Computed values

Compound; Symmetry; Functional; Result
trigonal SrAl2Ge2; P-3m1, trigonal; DFT (r2SCAN); "real part of the dielectric constant at a wavelength of 633 nm 19; imaginary permittivity ε″ at 633 nm 9.6"
C13H13N5S; P-1; hybrid DFT (HSE06); "calculated Eg (direct) 3.67 eV; calculated fundamental gap including spin–orbit effects 3.60 eV"